| Formula | Symmetry | Case | Functional | Remark | Result |
|---|---|---|---|---|---|
| MgAg$_{3}$ZnGa | No. 11 | - | PET-OMat-S (machine-learned potential) | - | shear modulus (VRH average) 22.01 GPa; Hill Young's modulus E$_{H}$ 59.81 GPa; Poisson's ratio (Voigt–Reuss–Hill average) 0.359; speed of sound (longitudinal, polycrystalline) 3.635 km/s; transverse wave speed c$_{T}$ in a polycrystalline solid 1.705 km/s; θ$_{D}$ from elastic constants 219.4 K |
| PdPt$_{3}$S$_{4}$ | No. 84 | neutral Pd-on-S antisite, 32 atoms per supercell, pure elements as reference | r²SCAN | - | E$_{f}$ 2.84 eV |
| NaMoO$_{2}$ | No. 2 | - | HSE06 | - | calculated largest E$_{g}$ near the Fermi energy 1.767 eV; calculated energy gap between occupied and unoccupied states 1.767 eV |
| K2IrBr6 | Fm-3m | neutral Br vacancy, 36-atom cell, from the pure elements | HSE06 | doubtful: it includes the strain energy of another functional's geometry | E$_{f}$ 0.40 eV |